## MgCdB4H16 (Cmm2)
PET-OMat-S+D3(BJ) (machine-learned potential) results
heat of formation: -0.12 eV per atom

## Zr2VN3 (P-3m1)
PET-OMat-S (machine-learned potential) results
heat of formation: -1.50 eV per atom

## fluorite-type CoSi2 (Fm-3m, No. 225)
LDA results
heat of formation: -0.51 eV per atom
measured: formation enthalpy = -100 kJ/mol

## tetragonal Hf1 O4 Sn1 (I41/amd, No. 141)
MACE-MPA-0+D3(BJ) (machine-learned potential) results
heat of formation: -2.57 eV per atom

## triclinic P2 S3 (P-1, No. 2), sheet, 1 ML
LDA results
remark: doubtful: it includes the strain energy of another functional's geometry
heat of formation: -0.16 eV per atom

## orthorhombic Nb2 O5 (Pmmn, No. 59)
MACE-MPA-0 (machine-learned potential) results
heat of formation: -2.74 eV per atom
measured: Nb2 O5 (phase not stated): formation enthalpy = -455.2 kcal/mol (298 K, combustion calorimetry)

## tetragonal C1 Hf5 N4 (I4/m, No. 87)
r2SCAN results
remark: doubtful: it includes the strain energy of another functional's geometry
heat of formation: -1.87 eV per atom

## trigonal ordered Ta0.5Nb1.5VN3 (P3m1, No. 156)
PBEsol results
remark: doubtful: it includes the strain energy of another functional's geometry
heat of formation: -1.32 eV per atom